Calculated properties

Formula & Symmetry & Method & Bulk modulus [GPa] \\
\hline
BaZn2As2 & P-3m1, trigonal & r2SCAN & 58 \\